## 3R-GaCuO2
DFT (r2SCAN) results
electronic permittivity by r2SCAN: 5.49

## BiNaO2 (C2/c, #15)
DFT (r2SCAN) results
electronic permittivity by r2SCAN: 4.92

## CuY2CsO4 (P-6m2, #187)
DFT (r2SCAN) results
electronic permittivity by r2SCAN: 4.21

## LiGeBr3 (R-3, #148)
DFT (r2SCAN) results
electronic permittivity by r2SCAN: 4.54

## WUO6 (R-3, #148)
DFT (r2SCAN) results
electronic permittivity by r2SCAN: 6.63

## monoclinic GaTe (C2/m, #12)
DFT (r2SCAN) results
electronic permittivity by r2SCAN: 9.86
experimental value: electronic permittivity = 6.2

## tetragonal zircon BiVO4 (I41/amd)
DFT (r2SCAN) results
electronic permittivity by r2SCAN: 5.34

## HfH2P2O6 (P-3, #147)
DFT (r2SCAN) results
electronic permittivity by r2SCAN: 2.93

## Ca3GeO4Cl2 (Pnma, #62)
DFT (r2SCAN) results
electronic permittivity by r2SCAN: 3.04

## CdGa2Se2S2 (C2)
DFT (r2SCAN) results
electronic permittivity by r2SCAN: 6.10

## TlCl3 (R-3c, #167)
DFT (r2SCAN) results
electronic permittivity by r2SCAN: 4.96

## AlTaO4 (I41md)
DFT (r2SCAN) results
electronic permittivity by r2SCAN: 4.31